OFR2 predicts that Sr2Au3Ga6 (P31m) has a density of electronic states g(E) within roughly 0.4 eV on either side of the Fermi level of 0.409 states/eV per atom.